{"compound": "UNi2In", "space_group": "Fm-3m", "method": "DFT-LDA", "D(E) averaged from about 0.2 eV below to about 0.2 eV above EF [states/eV per atom]": 1.452, "Fermi velocity averaged over the Fermi surface [10⁵ m/s]": 1.932}
{"compound": "ZrMoGe4", "space_group": "F222", "system": "cell parameters taken from TiMoGe4", "method": "DFT-LDA", "D(E) averaged from about 0.2 eV below to about 0.2 eV above EF [states/eV per atom]": 0.366}
{"compound": "Rh2Pd2SbAs", "space_group": "P4mm", "system": "uniaxial [110] strain of +1%", "method": "MS-B86bl", "D(E) averaged from about 0.2 eV below to about 0.2 eV above EF [states/eV per atom]": 0.160}
{"compound": "CuTiS3", "space_group": "P21/m", "method": "HSE06 hybrid DFT", "D(E) averaged from about 0.2 eV below to about 0.2 eV above EF [states/eV per atom]": 0.208}